Computed values

| Compound | Case | Functional | Remark | Molecular ΔE_ads (negative for binding) [eV] |
|---|---|---|---|---|
| bare W(110) surface | tris(tert-butoxy)(hydroxy)silane adsorbed on a full inhibitor layer of butanethiol (bound by BuSH → C4H9S* + ½ H2; 6.1 per nm²), less one molecule per cell,, 1.48 nm² cell | rev-vdW-DF2//r2SCAN+rVV10 | not checked against measurements; the reference layer relaxed to a lower form | -0.65 |
| amorphous SiO2 with 4.1×10¹⁴ OH/cm² | dicarbonyl(methylcyclopentadienyl)(nitrosyl)molybdenum adsorbed on a full inhibitor layer of acetic acid (bound by AcOH + OH* → C2H3O2* + H2O; 3.4 per nm²), 1.45 nm² cell | r2SCAN+rVV10 | not checked against measurements; one patch of a glass that a learned potential made; the slab has a lower form | -0.73 |
| amorphous HfO2 with 6.7×10¹⁴ OH/cm² | trimethylindium adsorbed on a full inhibitor layer of butanethiol (bound by BuSH + OH* → C4H9S* + H2O; 3.3 per nm²), less one molecule per cell,, 1.19 nm² cell | optB88-vdW//r2SCAN+rVV10 | not checked against measurements; one patch of a glass that a learned potential made | -1.07 |
| clean (100)-oriented TiN surface | (1,3-cyclohexadiene)(p-cymene)ruthenium adsorbed on a full inhibitor layer of acetic acid (bound by AcOH → C2H3O2* + ½ H2; 5.6 per nm²), 1.78 nm² cell | r2SCAN+rVV10 | not checked against measurements | -0.68 |
| bare Ru(0001) surface | tricarbonyl(trimethylenemethane)ruthenium adsorbed on a full inhibitor layer of phenol (bound by phenol → C6H5O* + ½ H2; 2.5 per nm²), 1.57 nm² cell | optB88-vdW//r2SCAN+rVV10 | not checked against measurements | -0.70 |